[DFT (PBE)] MgCdGa4O8 [F-43m], +1% biaxial strain in the (001) plane: lowest zone-center optical phonon frequency (negative if imaginary) = 120.1 1/cm, one-third of the trace of the high-frequency dielectric tensor = 4.158, mean long-wavelength refractive index = 2.039, extraordinary minus ordinary refractive index = -0.006
[AM05] MgCd3Se2Te2 [P3m1]: lowest zone-center optical phonon frequency (negative if imaginary) = 25.45 1/cm
[DFT (PBEsol)] PtPdSi2 [P21/m], (010) biaxial strain, ε = -3%: lowest zone-center optical phonon frequency (negative if imaginary) = 57.33 1/cm
[PET-OMat-S (machine-learned potential)] Y4InN5 [R-3m]: lowest zone-center optical phonon frequency (negative if imaginary) = 75.36 1/cm
[DFT (PBE)] Sc2LaAlO6 [R3]: lowest zone-center optical phonon frequency (negative if imaginary) = 73.01 1/cm
[DFT-LDA] InTe, ultrathin sheet, in-plane εxx = εyy = -2%: lowest zone-center optical phonon frequency (negative if imaginary) = 31.44 1/cm
[SevenNet-l3i5 (machine-learned potential)] WVN2 [P4/mmm]: lowest zone-center optical phonon frequency (negative if imaginary) = -288.9 1/cm
[GFN1-xTB (tight binding)] ordered Ga0.5Al0.5P [P-4m2], (001) biaxial strain, ε = +1.5%: lowest zone-center optical phonon frequency (negative if imaginary) = 83.97 1/cm
[SevenNet-l3i5 (machine-learned potential)] SnPbSSe [P3m1]: lowest zone-center optical phonon frequency (negative if imaginary) = 27.82 1/cm
[DFT (PBE)] CaRh2 [Fd-3m], at p = 2.5 GPa: lowest zone-center optical phonon frequency (negative if imaginary) = 92.03 1/cm
[PBEsol+D3(BJ)] elpasolite Cs2LiLaCl6, at p = 1 GPa: lowest zone-center optical phonon frequency (negative if imaginary) = 19.91 1/cm
[AM05] MoGeO4 [I-4m2], at p = 6 GPa: lowest zone-center optical phonon frequency (negative if imaginary) = 160.6 1/cm
[MACE-MPA-0 (machine-learned potential)] NiAs-type NiS, (0001) biaxial strain, ε = +2.4%: lowest zone-center optical phonon frequency (negative if imaginary) = 36.53 1/cm
[SevenNet-l3i5 (machine-learned potential)] BaLaPd4As4 [C2/m]: lowest zone-center optical phonon frequency (negative if imaginary) = 19.66 1/cm
[MACE-MPA-0 (machine-learned potential)] Sn2GeSiO8 [I-4]: lowest zone-center optical phonon frequency (negative if imaginary) = 90.12 1/cm
[SevenNet-0 (machine-learned potential)] Sr2SnRuO6 [I4/m]: lowest zone-center optical phonon frequency (negative if imaginary) = -81.17 1/cm